Formula; Space group; System; Method; Remark; Formation enthalpy [eV/atom]; measured
HfSSe; P21/m; sheet, 1 layer; rev-vdW-DF2; doubtful: it includes the strain energy of another functional's geometry; -1.52; -
beryllium zinc oxide (Be3ZnO4); Amm2; -; PBEsol; -; -2.38; -
intermetallic Ru3Ga; I4/mmm; -; r2SCAN; -; 0.00; -
aluminum hafnium zirconium oxide (Al4HfZrO10); Amm2; -; PBEsol; -; -3.23; -
intermetallic PtAgCu2; Pmm2; -; PET-OMAD-S (machine-learned potential); -; 0.00; -
GaAlNAs; P3m1; -; LDA; doubtful: it includes the strain energy of another functional's geometry; -0.56; -
intermetallic Mg7Zn; P-6m2; -; PBE; -; -0.01; -
hafnium tantalum carbide (HfTaC2); R-3m; -; PET-OMAD-S (machine-learned potential); -; -0.91; -
HfO2; P42/nmc; -; r2SCAN; doubtful: it includes the strain energy of another functional's geometry; -3.88; HfO2 (monoclinic, P21/c): formation enthalpy -1113 kJ/mol, or -3.8457 eV/atom (298 K)
intermetallic ThAl3; P63/mmc; -; PBEsol; -; -0.39; formation enthalpy -26.7 kcal/mol (298 K)
rock salt YN; Fm-3m; -; LDA; doubtful: it includes the strain energy of another functional's geometry; -2.07; formation enthalpy -71.5 kcal/mol (fcc, 298 K)
B1 InN; -; -; r2SCAN; doubtful: it includes the strain energy of another functional's geometry; 0.08; InN (P63mc): formation enthalpy -4.8 kcal/mol, or -0.104 eV/atom (298 K)
Ti4CN3; R-3m; -; LDA; doubtful: it includes the strain energy of another functional's geometry; -1.93; -
Hf2Zr2Se3S5; -; freestanding sheet; PBEsol; -; -1.48; -
3R-NbS2; R3m; -; PET-OMat-S (machine-learned potential); doubtful: it includes the strain energy of another functional's geometry; -1.00; NbS2 (phase not stated): formation enthalpy -356 kJ/mol (298.15 K)
intermetallic Li3Mg2; C2/m; -; MACE-MPA-0 (machine-learned potential); -; -0.04; -
Si2GeC; I212121; -; PET-OMat-S (machine-learned potential); -; 0.23; -
TiWAsP; Imm2; -; PET-OMAD-S (machine-learned potential); -; -0.72; -
Nb2Pt2SSe7; Pm; -; PBE+D3(BJ); -; -0.55; -
Pt2Ni2Cd3Sn3; Pm; -; PBE; -; -0.25; -
BiSbTe3; R3m; -; LDA; doubtful: it includes the strain energy of another functional's geometry; -0.16; -
Mg3ZnSn2Si2N8; C2; -; PET-MAD-S 1.6 (machine-learned potential); -; -0.82; -
Co2GeS2Se; P21; -; MACE-MPA-0 (machine-learned potential); -; -0.35; -
tungsten vanadium sulfide (WVS4); Pmmn; freestanding sheet, 1 layer; r2SCAN; doubtful: it includes the strain energy of another functional's geometry; -0.95; -
cadmium oxide (CdO); Fm-3m; -; r2SCAN+D3(BJ); doubtful: it includes the strain energy of another functional's geometry; -1.29; formation enthalpy -258.2 kJ/mol, or -1.338 eV/atom (fcc, 298 K)
BiScSb2Se2Te4; Pm; -; SevenNet-0 (machine-learned potential); -; -0.51; -
MgCdCl2Br2; Cm; freestanding sheet, 1 layer; RPBE+D3; doubtful: it includes the strain energy of another functional's geometry; -1.37; -
L21 ScCu2In; -; -; MACE-MPA-0 (machine-learned potential); -; -0.32; -
In3AlGa2Zn3O12; Cm; -; SevenNet-l3i5 (machine-learned potential); -; -1.77; -
cadmium mercury zinc sulfide (CdHg2ZnS4); Cm; -; PBE+D4; doubtful: it includes the strain energy of another functional's geometry; -0.52; -
zirconium titanium oxide (ZrTi3O8); I-42m; -; MACE-MPA-0 (machine-learned potential); -; -3.17; -
cotunnite-type BaH2; -; -; optB88-vdW; doubtful: it includes the strain energy of another functional's geometry; -0.63; formation enthalpy -171.5 kJ/mol, or -0.5925 eV/atom (orthorhombic, 298 K)